yttrium-doped HfO₂ in the polar Pca2_1 phase, Y on 6.25% of cation sites with compensating V_O on 1.56% of O sites, (111)-oriented film at +2% biaxial strain, single Hf₃₀Y₂O₆₃ special quasirandom structure
functional: HSE06 on r2SCAN+rVV10 geometries
remark: not checked against measurements
computed electronic band gap (counting any defect levels): 5.03 eV